wurtzite gallium nitride, Li_i–Mn_Ga pair, charge +1, spin 2, about C1 symmetry, nucleus: Ga with 4 N at 1.88 to 2.00 Å and 1 Li at 2.33 Å, 3.39 Å from the atom with the most spin by PBEsol on HSE06 geometries -> quadrupole coupling eQVzz/h of ⁶⁹Ga -24.2 MHz, net spin on the atom (in its Voronoi cell) 0.017 electrons
beta-Ga2O3 [C2/m], Tc on Ga's site, charge +1, spin 3/2, on the Ga site with 6 O at a mean 2.00 Å, about Cs symmetry, nucleus: Ga with 4 O at 1.82 to 1.86 Å, 3.38 Å from the atom with the most spin, mean of 2 alike, the higher in isotropic coupling's size of 2 such by PBEsol on HSE06 geometries -> quadrupole coupling eQVzz/h of ⁶⁹Ga 16.8 MHz, net spin on the atom (in its Voronoi cell) 0.008 electrons